Within hybrid DFT (HSE06), Zr2CSb (R-3m) is found to have a theoretical band gap of 0.00 eV.

Within r²SCAN+D3(BJ), Ti6Te3Se (Amm2, No. 38) is found to have a density of 5.962 g/cm³, a mean distance to the nearest neighbour of 2.713 Å, a lattice constant a of 4.887 Å, a lattice constant b of 4.886 Å, a lattice constant c of 17.47 Å and a mean distance from Te to its 5 nearest neighbours of 2.789 Å.

Within rMGGAC, Be4Te3O (P-43m, No. 215) is found to have a mean electron mass of 0.41 m_e.

Within DFT (LDA), Cd5HgSe4Te2 (P3m1) is found to have a volume of 29.3 Å³/atom.

Within r²SCAN+D3(BJ)-ATM, Ba2Mg2AlGa5 (C222, No. 21) is found to have a volume of 23.4 Å³/atom.

Within hybrid DFT (HSE06), GeSi3 (R-3, No. 148) (+1% uniaxial strain along [0001]) (remark: doubtful) is found to have a theoretical smallest direct gap of 0.225 eV.

Within r²SCANh, BaAl2SiSe6 (P1, No. 1) is found to have a theoretical band gap of 3.45 eV.

Within DFT (r2SCAN), RbCuS (Cmcm) is found to have a static permittivity of 5.5.